Calculated properties

wurtzite-structure Al0.67Sc0.33N with 16.7% of its cation sites occupied by La, (0001)-oriented film at -3% biaxial strain, single Al24Sc16La8N48 special quasirandom structure, monodomain
functional: r2SCAN+rVV10
remark: not checked against measurements
elastic constant C11: 202 GPa
elastic constant C12: 130 GPa
elastic constant C13: 115 GPa
elastic constant C33: 230 GPa
elastic constant C44: 47 GPa

wurtzite-structure GaN with 16.7% of its cation sites occupied by Sc, (0001)-oriented film at 0% biaxial strain, single Ga40Sc8N48 special quasirandom structure, monodomain
functional: r2SCAN+rVV10
remark: not checked against measurements
elastic constant C11: 318 GPa
elastic constant C12: 140 GPa
elastic constant C13: 116 GPa
elastic constant C33: 310 GPa
elastic constant C44: 84 GPa

polar orthorhombic (Pca21) ZrO2 with Ge on 3.12% of the cation sites, fully relaxed, one Zr31GeO64 special quasirandom structure (SQS), single-domain, x_1 along the long axis and x_3 along P, with P referenced to fluorite
functional: r2SCAN+rVV10
remark: not checked against measurements
elastic constant C11: 346 GPa
elastic constant C22: 379 GPa
elastic constant C33: 378 GPa
elastic constant C23: 127 GPa
elastic constant C13: 103 GPa
elastic constant C12: 132 GPa

ZrO2 doped with 12.5% Ta (cation-site basis) in the polar orthorhombic Pca2_1 phase, with 3.12% cation vacancies (cation-site basis) as charge compensation, fully relaxed, one Zr27Ta4O64 special quasirandom structure (SQS), single-domain, x_1 along the long axis and x_3 along P, with P referenced to fluorite
functional: LDA
remark: not checked against measurements
elastic constant C11: 379 GPa
elastic constant C22: 368 GPa
elastic constant C33: 344 GPa
elastic constant C23: 122 GPa
elastic constant C13: 121 GPa
elastic constant C12: 154 GPa

wurtzite GaN with Sr on 8.33% of the cation sites and Ge on 8.33% of the cation sites, stress-free, one quasi-random Ga40Sr4Ge4N48 cell, single domain
functional: HSE06
remark: not checked against measurements
elastic constant C11: 306 GPa
elastic constant C12: 120 GPa
elastic constant C13: 99 GPa
elastic constant C33: 326 GPa
elastic constant C44: 83 GPa

wurtzite-structure GaN with 8.33% of its cation sites occupied by Sc, (0001)-oriented film at +3% biaxial strain, single Ga44Sc4N48 special quasirandom structure, monodomain
functional: LDA
remark: not checked against measurements
elastic constant C11: 295 GPa
elastic constant C12: 100 GPa
elastic constant C13: 97 GPa
elastic constant C33: 294 GPa
elastic constant C44: 95 GPa

polar orthorhombic (Pca21) ZrO2 with K on 6.25% of the cation sites and compensating vacancies on 4.69% of the O sites, stress-free, one quasi-random Zr30K2O61 cell, single domain, axis 1 the long one and 3 along the polarization as counted from fluorite
functional: LDA
remark: not checked against measurements; a more distorted form of the stress-free polar phase is lower
elastic constant C11: 354 GPa
elastic constant C22: 312 GPa
elastic constant C33: 315 GPa
elastic constant C23: 110 GPa
elastic constant C13: 118 GPa
elastic constant C12: 143 GPa

wurtzite AlN co-doped with Mg (25% of cation sites) and Ta (12.5% of cation sites), (0001)-oriented film at -2% biaxial strain, single Al30Mg12Ta6N48 special quasirandom structure, monodomain
functional: r²SCAN
remark: not checked against measurements
elastic constant C11: 331 GPa
elastic constant C12: 147 GPa
elastic constant C13: 111 GPa
elastic constant C33: 287 GPa
elastic constant C44: 84 GPa

wurtzite AlN with Mg on 12.5% of the cation sites and Sn on 12.5% of the cation sites, stress-free, one quasi-random Al36Mg6Sn6N48 cell, single domain
functional: r2SCAN+rVV10
remark: not checked against measurements
elastic constant C11: 349 GPa
elastic constant C12: 130 GPa
elastic constant C13: 103 GPa
elastic constant C33: 317 GPa
elastic constant C44: 102 GPa

wurtzite Al0.67Sc0.33N with Si on 12.5% of the cation sites and compensating vacancies on 4.17% of the cation sites, stress-free, one quasi-random Al24Sc16Si6N48 cell, single domain
functional: LDA
remark: not checked against measurements
elastic constant C11: 283 GPa
elastic constant C12: 142 GPa
elastic constant C13: 123 GPa
elastic constant C33: 205 GPa
elastic constant C44: 91 GPa

polar orthorhombic (Pca21) ZrO2 with Ti on 6.25% of the cation sites, (001)-oriented film, ε = -2% (biaxial), one Zr30Ti2O64 special quasirandom structure, monodomain, x1 along the long cell axis, x3 along P referenced to fluorite
functional: r2SCAN+rVV10
remark: not checked against measurements
elastic constant C11: 436 GPa
elastic constant C22: 387 GPa
elastic constant C33: 400 GPa
elastic constant C23: 143 GPa
elastic constant C13: 130 GPa
elastic constant C12: 189 GPa

wurtzite AlN with Y on 25% of the cation sites, with the dopants confined to every second basal plane, stress-free, Al36Y12N48 cell, single domain
functional: LDA
remark: not checked against measurements
elastic constant C11: 278 GPa
elastic constant C12: 127 GPa
elastic constant C13: 121 GPa
elastic constant C33: 266 GPa
elastic constant C44: 64 GPa

wurtzite AlN with Sr on 25% of the cation sites and Ti on 25% of the cation sites, stress-free, one quasi-random Al24Sr12Ti12N48 cell, single domain
functional: HSE06
remark: not checked against measurements
elastic constant C11: 226 GPa
elastic constant C12: 119 GPa
elastic constant C13: 98 GPa
elastic constant C33: 198 GPa
elastic constant C44: 71 GPa

wurtzite-structure AlN with 25% of its cation sites occupied by Sc, (0001)-oriented film at +1% biaxial strain, single Al36Sc12N48 special quasirandom structure, monodomain
functional: r2SCAN+rVV10
remark: not checked against measurements
elastic constant C11: 322 GPa
elastic constant C12: 141 GPa
elastic constant C13: 128 GPa
elastic constant C33: 224 GPa
elastic constant C44: 113 GPa

wurtzite AlN with Mg on 8.33% of the cation sites and Si on 8.33% of the cation sites, (0001) film at +1% biaxial strain, one quasi-random Al40Mg4Si4N48 cell, single domain
functional: r²SCAN
remark: not checked against measurements
elastic constant C11: 371 GPa
elastic constant C12: 119 GPa
elastic constant C13: 103 GPa
elastic constant C33: 334 GPa
elastic constant C44: 121 GPa

wurtzite-structure Al0.67Sc0.33N with 8.33% of its cation sites occupied by La, (0001)-oriented film at +2% biaxial strain, single Al28Sc16La4N48 special quasirandom structure, monodomain
functional: LDA
remark: not checked against measurements
elastic constant C11: 241 GPa
elastic constant C12: 136 GPa
elastic constant C13: 130 GPa
elastic constant C33: 167 GPa
elastic constant C44: 91 GPa

o-ZrO2 (Pca21) with 6.25 cation % Sr filled layer by layer into adjacent cation planes stacked along [001] and compensating vacancies at 3.12% of the O positions, stress-free Zr30Sr2O62 cell, monodomain, 1 = long axis, 3 = polarization direction with fluorite as the nonpolar reference
functional: r2SCAN+rVV10
remark: not checked against measurements
elastic constant C11: 349 GPa
elastic constant C22: 337 GPa
elastic constant C33: 359 GPa
elastic constant C23: 117 GPa
elastic constant C13: 116 GPa
elastic constant C12: 144 GPa

wurtzite AlN with Y on 8.33% of the cation sites, (0001) film at +3% biaxial strain, one quasi-random Al44Y4N48 cell, single domain
functional: PBEsol
remark: not checked against measurements
elastic constant C11: 294 GPa
elastic constant C12: 104 GPa
elastic constant C13: 109 GPa
elastic constant C33: 230 GPa
elastic constant C44: 113 GPa

Sc-doped wurtzite AlN with Sc on 50% of cation sites, filling adjacent (0001) planes one after another, σ = 0, Al24Sc24N48 supercell, monodomain
functional: HSE06
elastic constant C11: 285 GPa
elastic constant C12: 120 GPa
elastic constant C13: 131 GPa
elastic constant C33: 226 GPa
elastic constant C44: 72 GPa

wurtzite AlN co-doped with Be (25% of cation sites) and Si (25% of cation sites), fully relaxed, single Al24Be12Si12N48 SQS, single domain
functional: r²SCAN
remark: not checked against measurements
elastic constant C11: 410 GPa
elastic constant C12: 122 GPa
elastic constant C13: 100 GPa
elastic constant C33: 412 GPa
elastic constant C44: 130 GPa

polar orthorhombic (Pca21) Hf0.5Zr0.5O2, (011)-oriented film, ε = +1% (biaxial), one Hf16Zr16O64 special quasirandom structure, monodomain, x1 along the long cell axis, x3 along P referenced to fluorite
functional: LDA
remark: not checked against measurements
elastic constant C11: 386 GPa
elastic constant C22: 391 GPa
elastic constant C33: 379 GPa
elastic constant C23: 128 GPa
elastic constant C13: 118 GPa
elastic constant C12: 152 GPa

wurtzite GaN with Mg on 16.7% of the cation sites and Ge on 16.7% of the cation sites, stress-free, one quasi-random Ga32Mg8Ge8N48 cell, single domain
functional: LDA
remark: not checked against measurements
elastic constant C11: 329 GPa
elastic constant C12: 128 GPa
elastic constant C13: 97 GPa
elastic constant C33: 352 GPa
elastic constant C44: 88 GPa

samarium-doped ZrO2 in the polar Pca2_1 phase, Sm on 18.8% of cation sites with compensating V_O on 4.69% of O sites, fully relaxed, one Zr26Sm6O61 special quasirandom structure (SQS), single-domain, x_1 along the long axis and x_3 along P, with P referenced to fluorite
functional: PBEsol
remark: not checked against measurements; the polar phase is strongly distorted
elastic constant C11: 297 GPa
elastic constant C22: 357 GPa
elastic constant C33: 348 GPa
elastic constant C23: 128 GPa
elastic constant C13: 94 GPa
elastic constant C12: 121 GPa

wurtzite AlN co-doped with Ga (4.17% of cation sites) and Lu (4.17% of cation sites), fully relaxed, single Al44Ga2Lu2N48 SQS, single domain
functional: PBEsol
remark: not checked against measurements
elastic constant C11: 357 GPa
elastic constant C12: 136 GPa
elastic constant C13: 111 GPa
elastic constant C33: 332 GPa
elastic constant C44: 105 GPa